Formula	System	Functional	Remark	Result
Mg at the Σ9 (114)[1-10] symmetric tilt grain boundary in fcc Rh	0.82 solute atoms per nm²	r²SCAN	this method missed its lab check	solute segregation energy from its most stable site in bulk Rh to the most favourable segregation site (negative for exothermic segregation) -0.66 eV
Cu diffusion along the Rh(111)/Si-terminated 3C-SiC(111) coincidence interface	4:3 heterointerface supercell, azimuthal angle 30°, misfit strain of 0.7% and 0.7% accommodated in SiC	r²SCAN	this method missed its lab check; an idealized interface; may depend on the cell's width	segregation energy relative to the most stable site in bulk Rh (negative = favourable) -0.23 eV